DFT results

YGa6 (space group P4/nbm), (101) surface, 4.6 Å film by LDA => work function Φ 4.58 eV